{"compound": "(0 0 1) MnKO₄ surface", "space_group": "Pnma", "system": "11.1 Å film", "method": "HSE06", "calculated smallest direct gap [eV]": 3.421}
{"compound": "ZnAs2", "space_group": "P43212", "system": "(001) surface, 4.8 Å film", "method": "HSEsol", "conduction band minimum below the vacuum level [eV]": 3.35}
{"compound": "scheelite-type HfGeO₄", "system": "Hf-site Ru, 12.5% Ru", "method": "r²SCAN", "calculated widest gap in the density of states around EF [eV]": 0.889, "calculated electronic gap between occupied and empty levels [eV]": 0.889}
{"compound": "Cu2SiSe3", "space_group": "Imm2", "system": "Sb substituting for Se (next to 3 Cu and 1 Si), 1 in 15", "method": "SOGGA", "energy of substitution [eV]": 1.60}
{"compound": "Cd2HgZn2Se5", "space_group": "R3m", "system": "(11-20) surface, 6.3 Å film", "method": "r2SCAN+D4", "conduction band minimum below the vacuum level [eV]": 4.10}
{"compound": "Ba2Si", "space_group": "P31m", "system": "Bi substituting for Si (3-fold site), 1 in 9", "method": "PBEsol", "energy of substitution [eV]": -1.39}
{"compound": "IrMo₅V₆", "space_group": "Immm", "system": "neutral Mo antisite on the vanadium site (8-fold site), 24-atom cell, from the pure elements", "method": "HSE06", "remark": "doubtful: it includes the strain energy of another functional's geometry", "E_f [eV]": 0.39}
{"compound": "AgNa₂SbBr₆", "space_group": "R3", "system": "neutral Ag vacancy, 40-atom cell", "method": "HSE06", "calculated widest gap in the density of states around EF [eV]": 2.572, "calculated electronic gap between occupied and empty levels [eV]": 0.000}
{"compound": "(112̄0) ZrHf₂SiC₄ surface", "space_group": "P3m1", "system": "7.0 Å film", "method": "HSE06", "conduction band minimum below the vacuum level [eV]": 2.41}
{"compound": "Al₅Ag₃", "space_group": "P3m1", "method": "HSE12", "DOS within ~0.4 eV of EF [states/eV per atom]": 0.276}
{"compound": "CuPt₂Y", "space_group": "P4/mmm", "system": "neutral Pt vacancy, 32-atom cell", "method": "SG4", "remark": "doubtful", "DOS within ~0.4 eV of EF [states/eV per atom]": 0.226}
{"compound": "SnGaMg₅", "space_group": "P4/mmm", "system": "Ga-site Cd, 1 in 8", "method": "SG4", "remark": "doubtful", "DOS within ~0.4 eV of EF [states/eV per atom]": 0.293}
{"compound": "As2O3", "space_group": "C2", "system": "Sn substituting for As, 1 in 12", "method": "LDA", "remark": "doubtful: it includes the strain energy of another functional's geometry", "energy of substitution [eV]": 0.69}
{"compound": "Pb2Sn8Se5Te5", "space_group": "P1", "system": "neutral Pb vacancy (next to 6 Se), 40-atom cell", "method": "HSE06", "calculated widest gap in the density of states around EF [eV]": 0.365, "calculated electronic gap between occupied and empty levels [eV]": 0.000}
{"compound": "MgLaPdSi2", "space_group": "I-4m2", "system": "(100) surface, 8.3 Å film", "method": "TASK", "DOS within ~0.2 eV of EF [states/eV per atom]": 0.411}
{"compound": "Al₂ZnBa₂", "space_group": "Immm", "method": "HSE06", "remark": "doubtful: it includes the strain energy of another functional's geometry", "formation enthalpy [eV atom⁻¹]": -0.16}
{"compound": "Ni₂AsSe₂", "space_group": "P6₃/mmc", "system": "two-dimensional crystal, 2 layers", "method": "SCAN+rVV10", "DOS within ~0.2 eV of EF [states/eV per atom]": 0.468}
{"compound": "ScMgNO", "space_group": "P4/mmm", "system": "neutral Mg vacancy, 32-atom cell", "method": "r²SCAN", "calculated widest gap in the density of states around EF [eV]": 1.478, "calculated electronic gap between occupied and empty levels [eV]": 0.000}
{"compound": "NiCN₂", "space_group": "Cmcm", "system": "N-site P, 1 in 16", "method": "PBEsol", "unit cell dimension a [Å]": 3.098, "b-axis lattice constant [Å]": 5.319, "unit-cell edge length c [Å]": 9.301, "average distance from the dopant atom to the nearest neighboring atom [Å]": 1.631, "relative variation of the volume per atom [%]": 3.183}
{"compound": "Al₃Zr₂", "system": "thin film exposing the (110) face, about 9 Å thick ({210} on the underlying cubic axes)", "method": "PBEsol", "unit cell dimension a [Å]": 4.158, "b-axis lattice constant [Å]": 9.355, "average nearest-neighbor distance [Å]": 2.823, "geometric thickness (center to center of the outermost atoms) [Å]": 8.295}
{"compound": "SnPb₂SSe₂", "space_group": "P3̄m1", "method": "HISS", "remark": "doubtful", "conduction-band effective mass [m_0]": 0.14}
{"compound": "Ga4NPAs2", "space_group": "Amm2", "system": "neutral Ga vacancy (next to 2 N), 32-atom cell", "method": "r²SCAN", "calculated electronic gap between occupied and empty levels [eV]": 0.000}
{"compound": "Ga₆Te₅Se", "space_group": "Cm", "method": "HSE06+D3", "calculated band gap Eg [eV]": 1.58}
{"compound": "SnAg₂Te₃", "space_group": "Cmc2₁", "method": "r2SCAN+D3(BJ)", "V/N [Å³/atom]": 33.0}
{"compound": "(112̄0) IrLa₂Ca surface", "space_group": "R3̄m", "system": "8.3 Å film", "method": "optB88-vdW", "DOS within ~0.2 eV of EF [states/eV per atom]": 1.031}
{"compound": "GdIr2Si2", "space_group": "I4/mmm", "system": "(100) surface, 6.1 Å film", "method": "HSE06", "remark": "not the ground state", "WF [eV]": 4.36}
{"compound": "CsTe₂O₆", "space_group": "Fd3̄m", "system": "neutral O vacancy, 36-atom cell", "method": "PBEsol", "DOS within ~0.4 eV of EF [states/eV per atom]": 0.057}
{"compound": "Te₂Se", "space_group": "P6₃mc", "system": "two-dimensional crystal, 2 layers", "method": "LDA", "remark": "doubtful", "conduction band minimum below the vacuum level [eV]": 5.53}
{"compound": "CaAsP₂", "space_group": "P1̄", "system": "neutral As vacancy, 32-atom cell, from the pure elements", "method": "SCAN", "remark": "doubtful: it includes the strain energy of another functional's geometry", "E_f [eV]": 1.23}
{"compound": "MgCoNi2N", "space_group": "P4/mmm", "method": "r²SCAN", "V/N [Å³/atom]": 10.8}
{"compound": "Mo₂Ta₃", "space_group": "R3̄m", "system": "Ta-site vanadium (next to 7 Mo and 7 Ta), 1 in 21", "method": "r²SCAN", "unit cell dimension a [Å]": 4.518, "unit-cell edge length c [Å]": 14.26, "doped-site bond distance d_avg, averaged over the 14 nearest neighbours [Å]": 2.963, "relative variation of the volume per atom [%]": -0.709}
{"compound": "YNiIn2", "space_group": "Cmcm", "system": "(001) surface, 3.6 Å film", "method": "PBEsol", "WF [eV]": 3.96}